Within rev-vdW-DF2, BCl3 adsorbed on Ir(111) is found to have a shortest bond from adsorbate B to surface Ir of 2.13 Å, a shortest bond from adsorbate Cl to surface Ir of 2.44 Å and a longest Cl-B bond length within the adsorbate of 1.97 Å.